Simulation summary

Q: What does HSE12s give for La4BiAsPTe (space group P2/m)?
A: The density of states within about 0.4 eV of the Fermi level is 0.283 states/eV per atom and the energy of mixing from La4BiAs2Te and La4BiP2Te in the P2/m structure is 0.309 meV/atom.

Task: estimate the DFT (PBEsol) result for a Li dopant on a Zn site (site 2 of 3) in Ca2Zn4Ga3Al (space group P-4m2) (1 in every 16 substituted).
Answer: density of states within about 0.4 eV of the Fermi level 0.353 states/eV per atom

Task: estimate the HSE06+D3(BJ) result for Zr3NbTe8 (space group R-3m).
Answer: density of states within about 0.4 eV of the Fermi level 0.341 states/eV per atom

Q: What does MS-PBEl give for I substituting for Te (site 1 of 2) in Sn5Te6 (space group C2/m) (1 in 18)?
A: The density of states within about 0.4 eV of the Fermi level is 0.467 states/eV per atom.

Q: What does DFT-LDA give for Ta4Re2MoIr (space group Pmmm)?
A: The density of states within about 0.4 eV of the Fermi level is 0.504 states/eV per atom.

Task: estimate the HISS result for Ba2Ti5O9 (space group P4/mmm).
Answer: density of states within about 0.4 eV of the Fermi level 0.228 states/eV per atom

Q: What does DFT-LDA give for an In dopant on a Zn site (next to 3 Hf, 8 Ni and 3 Zn) in HfNi3Zn2 (space group P-3m1) (1 in every 12 substituted)?
A: The density of states within about 0.4 eV of the Fermi level is 0.594 states/eV per atom.

Q: What does DFT (PBEsol) give for W4MoO12 (space group I4/mmm)?
A: The density of states within about 0.4 eV of the Fermi level is 0.378 states/eV per atom, the spin polarisation near the Fermi level is -12.67 % and the largest spin moment on one atom is 0.925 μB.

Task: estimate the DFT (r2SCAN) result for a Zr dopant on a Ti site (site 1 of 2) in TiAl3 (space group I4/mmm) (Zr doping level: 25%).
Answer: density of states within about 0.4 eV of the Fermi level 0.346 states/eV per atom

Task: estimate the DFT-LDA result for a neutral vacant Ga site (site 2 of 3) in Y2RuIr3Ga4 (space group P-4m2) (periodic cell with 30 atoms).
Answer: density of states within about 0.4 eV of the Fermi level 0.571 states/eV per atom

Q: What does WC give for Cu8SiGe (space group P4/m)?
A: The density of states within about 0.4 eV of the Fermi level is 0.255 states/eV per atom.

Q: What does OFR2 give for Ti2GaN (space group P63/mmc)?
A: The density of states within about 0.4 eV of the Fermi level is 0.429 states/eV per atom.